AlGa2H3K3Sb3 (space group Cm)
functional: PBEsol
remark: doubtful
static ε_r: 11.3

ordered Mg0.25Zn0.75S (space group P-4m2)
functional: PBEsol
static ε_r: 8.4

As2O3 (space group P-421c)
functional: PBEsol
static ε_r: 10.3
observed: As2O3 (senarmontite type, Fd-3m): static permittivity = 3.3

ordered Zn0.5Hg0.5TiO3 (space group R3), [0001] axis strained uniaxially by -1.2%
functional: PBEsol
static ε_r: 29.7